Calculated properties

At the HSE06 level, the Ga(Al)-Hf(Al) associate in AlN (charge 0, spin 1/2, about C1 symmetry, nucleus: N with 4 Al at 1.87 to 1.90 Å, 3.56 Å from the atom with the most spin) shows a principal ¹⁴N hyperfine value (smallest in size) of 23.7 MHz, a principal ¹⁴N hyperfine value (middle in size) of 23.8 MHz, a principal ¹⁴N hyperfine value (largest in size) of 29.1 MHz and a core-polarization part of the isotropic ¹⁴N hyperfine coupling of -1.21 MHz.

At the HSE06 level, the In(Ga)-Mg(Ga) associate in GaN (charge 0, spin 1/2, about C1 symmetry, nucleus: N with 2 Ga at 1.89 Å, 1 Mg at 2.03 Å and 1 In at 2.07 Å, 3.24 Å from the atom with the most spin) (remark: may not be the lowest state of this charge; the cell is far too small for this state; sensitive to the k-mesh) shows a principal ¹⁴N hyperfine value (smallest in size) of -1.16 MHz, a principal ¹⁴N hyperfine value (middle in size) of -1.17 MHz, a principal ¹⁴N hyperfine value (largest in size) of 5.38 MHz and a core-polarization part of the isotropic ¹⁴N hyperfine coupling of -2.21 MHz.

According to HSE06, N on O's site next to N on O's site in rutile GeO2 (P42/mnm) (charge 0, spin 1, about C2h symmetry, nucleus: N with 3 Ge at 1.91 to 1.94 Å, part of the defect and with the most spin, mean of 2 alike) has a principal ¹⁴N hyperfine value (smallest in size) of -4.20 MHz, a principal ¹⁴N hyperfine value (middle in size) of -4.45 MHz, a principal ¹⁴N hyperfine value (largest in size) of 59.3 MHz and a core-polarization part of the isotropic ¹⁴N hyperfine coupling of -21.6 MHz.

According to HSE06, the Mg(B)-Si(B) associate in h-BN (P63/mmc) (at the measured lattice, charge +1, spin 1/2, about C1 symmetry, nucleus: N with 3 B at 1.43 to 1.45 Å, 2.39 Å from the atom with the most spin) has a principal ¹⁴N hyperfine value (smallest in size) of 5.71 MHz, a principal ¹⁴N hyperfine value (middle in size) of 5.93 MHz, a principal ¹⁴N hyperfine value (largest in size) of 13.9 MHz and a core-polarization part of the isotropic ¹⁴N hyperfine coupling of -2.44 MHz.

According to HSE06, the Al(Si)-P(Si) associate in sinoite (Si2N2O) (charge +1, spin 1/2, about C1 symmetry, nucleus: N with 2 Si at 1.76 to 1.77 Å and 1 Al at 1.92 Å, with the most spin) has a principal ¹⁴N hyperfine value (smallest in size) of -11.8 MHz, a principal ¹⁴N hyperfine value (middle in size) of -11.9 MHz, a principal ¹⁴N hyperfine value (largest in size) of 97.2 MHz and a core-polarization part of the isotropic ¹⁴N hyperfine coupling of -36.0 MHz.

According to HSE06, Hf on Si's site next to a vacancy of N in beta-Si3N4 (P63/m) (charge -2, spin 1/2, on the N site with 3 Si at a mean 1.74 Å, about Cs symmetry, nucleus: N with 3 Si at 1.72 to 1.74 Å, 3.6 Å from the atom with the most spin, mean of 2 alike) has a principal ¹⁴N hyperfine value (smallest in size) of 5.40 MHz, a principal ¹⁴N hyperfine value (middle in size) of 5.49 MHz, a principal ¹⁴N hyperfine value (largest in size) of 9.13 MHz and a core-polarization part of the isotropic ¹⁴N hyperfine coupling of -0.99 MHz.

According to HSE06, N on O's site next to N on O's site in HfZrO4 (Pc) (polar orthorhombic phase, Hf and Zr in alternate (001) planes, charge +1, spin 1/2, on the O site with 1 Hf and 2 Zr at a mean 2.11 Å and the O site with 1 Hf and 2 Zr at a mean 2.11 Å, about C1 symmetry, nucleus: N with 1 N at 1.36 Å, 1 Zr at 2.06 Å and 1 Hf at 2.16 Å, part of the defect and with the most spin) has a principal ¹⁴N hyperfine value (smallest in size) of -7.18 MHz, a principal ¹⁴N hyperfine value (middle in size) of -8.85 MHz, a principal ¹⁴N hyperfine value (largest in size) of 75.1 MHz and a core-polarization part of the isotropic ¹⁴N hyperfine coupling of -27.8 MHz.

According to HSE06, the N(O)-Nb(Zr) associate in monoclinic ZrO2 (charge -1, spin 1/2, on the O site with 4 Zr at a mean 2.21 Å, about C1 symmetry, nucleus: N with 1 Nb at 2.04 Å and 3 Zr at 2.14 to 2.21 Å, part of the defect, 2.04 Å from the atom with the most spin) has a principal ¹⁴N hyperfine value (smallest in size) of -1.13 MHz, a principal ¹⁴N hyperfine value (middle in size) of -2.88 MHz, a principal ¹⁴N hyperfine value (largest in size) of -3.76 MHz and a core-polarization part of the isotropic ¹⁴N hyperfine coupling of 0.58 MHz.